[DFT (r2SCAN)] C [Fd-3m], hydrogen–sulfur defect pair (H_i–S_C), charge 0, Cs symmetry, local vibrational mode: the highest of 3, mainly a stretch of S-H: ν_anh(0→1) of the uncoupled mode = 3063 cm⁻¹, anharmonic v = 0 → 2 transition wavenumber = 6047 cm⁻¹, anharmonic fundamental wavenumber with deuterium substituted for hydrogen = 2207 cm⁻¹, anharmonicity-corrected H/D isotopic wavenumber ratio = 1.388, percentage change in wavenumber from harmonic to anharmonic = -2.5 %
[DFT (r2SCAN)] cubic BN, hydrogen–vacancy defect pair (H_i–V_N), charge +1, nearly C3v symmetry, local vibrational mode: the only one, mainly a stretch of B-H (remark: the curve has a second well; the harmonic and anharmonic values are both rough): ν_anh(0→1) of the uncoupled mode = 1895 cm⁻¹, anharmonic fundamental wavenumber with deuterium substituted for hydrogen = 1459 cm⁻¹, anharmonicity-corrected H/D isotopic wavenumber ratio = 1.299, percentage change in wavenumber from harmonic to anharmonic = -13.6 %